Computed values

Crystal & Space group & System & Theory & Remark & Result \\
\hline
LaNb2Ru3 & P4/mmm & +2.4% biaxial strain in the (100) plane, other dimensions held & r²SCAN & without LO-TO splitting & maximum zone-center phonon frequency (no LO-TO splitting) 261 cm^-1 \\
K$_{2}$TlTaSe$_{4}$ & I-42m, #121 & fixed Rb$_{2}$TlTaSe$_{4}$ cell & DD-r2SCANH & - & theoretical smallest valence-to-conduction band gap at the same k-point 3.795 eV \\
ZrCuIn & P63mc & - & HSEsol & - & DOS within ~0.2 eV of E$_{F}$ 0.204 states/eV per atom; shear modulus (VRH average) 71.52 GPa; E$_{Hill}$ 178.0 GPa; C11 213.6 GPa; C12 86.83 GPa; C13 69.63 GPa \\
V$_{2}$Nb$_{2}$CN$_{3}$ & Pmm2, #25 & - & GGA-PBEsol & - & DOS within ~0.2 eV of E$_{F}$ 0.493 states/eV per atom; shear modulus (VRH average) 212.8 GPa; E$_{Hill}$ 524.2 GPa; Poisson's ratio (Voigt–Reuss–Hill average) 0.232; polycrystalline longitudinal sound velocity 9.122 km s⁻¹; S-wave velocity of the polycrystalline material 5.391 km s⁻¹ \\
Ga$_{3}$Al$_{2}$P$_{4}$Sb & R3m, #160 & - & r2SCAN+rVV10 & - & mean atomic volume 21.8 Å3/atom \\
LiAgAl$_{2}$Te$_{4}$ & I-4, #82 & - & HSEsol & - & theoretical smallest valence-to-conduction band gap at the same k-point 2.764 eV; orientationally averaged effective hole mass (harmonic average) 0.421 m0; shear modulus (VRH average) 16.43 GPa; E$_{Hill}$ 43.35 GPa; C11 54.86 GPa; C12 30.59 GPa \\
ScGaAlN3 & I4mm & - & DD-PBE0 & - & theoretical smallest valence-to-conduction band gap at the same k-point 1.554 eV \\
LuRu2GeSi & Fmm2 & - & rev-vdW-DF2 & - & DOS within ~0.4 eV of E$_{F}$ 0.505 states/eV per atom \\
Rh$_{3}$CuGa$_{2}$ & P-3m1, #164 & - & MN15-L & - & DOS within ~0.2 eV of E$_{F}$ 0.457 states/eV per atom \\
RuNiAgAl2 & I4mm & +0.75% biaxial strain in the (001) plane & r²SCAN & - & mean atomic volume 13.7 Å3/atom \\
CaAg2P & Cm & - & GGA-PBEsol & - & average of the 2 shortest interatomic distances from the Ag site 2.405 Å \\
chalcopyrite BeSiN$_{2}$ & I-42d, #122 & -1.5% equibiaxial strain in (100) & PBEsol on HSE06 bands+SOC & - & μ$_{e}$,⊥(300 K) along the strain-plane normal 1772 cm² V⁻¹ s⁻¹; orientation-averaged mobility of holes at 300 K 114.8 cm² V⁻¹ s⁻¹; average μ$_{h}$ in the strain plane at 300 K 126.8 cm² V⁻¹ s⁻¹; μ$_{h}$ (300 K, perpendicular to the strained plane) 90.88 cm² V⁻¹ s⁻¹ \\
SrCu$_{2}$SiSe$_{2}$Te$_{2}$ & C2, #5 & - & GGA-PBEsol & without LO-TO splitting & maximum zone-center phonon frequency (no LO-TO splitting) 386 cm^-1 \\
Ag2ZnGa & Fmmm & - & HSE06 & - & DOS within ~0.4 eV of E$_{F}$ 0.240 states/eV per atom; highest zone-center phonon frequency of the computed cell 169.2 cm^-1 \\
Nb$_{2}$Ti$_{2}$CN$_{2}$ & Imm2, #44 & fixed Nb$_{2}$Mo$_{2}$CN$_{2}$ cell & HSE03 & - & theoretical VBM–CBM gap 0.00 eV \\
Pb4ZnS3Se2 & R3m & on the lattice of Pb4CdS3Se2 & HSE06 & - & lowest zone-center optical phonon frequency (negative if imaginary) -48.25 cm^-1 \\